Simulation summary

Nb3Mn5Co3Zn [P3m1], +1.5% uniaxial strain along [0001]; r2SCAN meta-GGA (remark: doubtful); theoretical band gap 0.0 eV
Ni4SnSb [P4mm]; DFT (PBEsol); elastic constant C33 271.1 GPa; elastic constant C44 48.31 GPa; Poisson's ratio (Hill average) 0.346; longitudinal speed of sound in a polycrystal 4.899 km/s; transverse speed of sound in a polycrystal 2.375 km/s; elastic Debye temperature 329.7 K
triclinic C$_{30}$H$_{36}$Br$_{2}$N$_{2}$O$_{4}$ [No. 2], pressurized to 0.5 GPa; rVV10 (remark: doubtful: the cell isn't fully relaxed); hole mass (harmonic mean over directions) 3.014 m_e
orthorhombic InO$_{2}$Y [No. 47]; HSE06 hybrid DFT; density of states within about 0.4 eV of the Fermi level 0.057 states/eV per atom